Simulation summary

When Sc2ZnIn2 in Amm2, orthorhombic is calculated with r2SCAN, the states at the Fermi level per eV per atom of its element (Sc 3d) is 0.87, the states at the Fermi level per eV per atom of its element (Zn 3d) is 0.011, the states at the Fermi level per eV per atom of its element (In 5s) is 0.019 and the states at the Fermi level per eV per atom of its element (In 5p) is 0.23.

We ran r2SCAN on Y2TiSi2 in P4/mbm and found that its elastic constant (C11) is 164 GPa, its elastic constant (C12) is 54.3 GPa, its elastic constant (C13) is 58.1 GPa, its elastic constant (C33) is 158 GPa, its elastic constant (C44) is 83.9 GPa and its elastic constant (C66) is 73.7 GPa.

We ran r2SCAN on K3TbSi2O7 in P63/mcm, hexagonal (remark: 4f levels left out) and found that its calculated band gap is 4.26 eV.

When CaY6S8 in Fm-3m, cubic is calculated with r2SCAN, the permittivity at 633 nm (ε1) is -1.5 and the permittivity at 633 nm (ε2) is 1.2.

When C4H12F6N2Si in C2/c, monoclinic is calculated with r2SCAN+rVV10, the energy of formation is -1.16 eV/atom.

When YV6Sn4Ge2 in P6/mmm is calculated with r2SCAN, the permittivity at 633 nm (ε1) is 7.5 and the permittivity at 633 nm (ε2) is 21.

When C16H12Cl2CoN8 in P-1 is calculated with r2SCAN+rVV10, the shear modulus is 7.0 GPa, the Young's modulus is 18.8 GPa, the Poisson ratio is 0.34, the density is 1.73 g/cm³, the hydrostatic bulk modulus is 18.3 GPa and the universal anisotropy index is 4.9.

We ran r2SCAN+rVV10 shifted to the HSE06 gap on CsPb(BF4)Br2 in P-4m2, tetragonal and found that its refractive index at long wavelengths is 1.80, its electronic permittivity is 3.23, its refractive index at 589 nm is 1.86, its birefringence at long wavelengths is 0.219, its birefringence at 589 nm is 0.274 and its Abbe number is 17.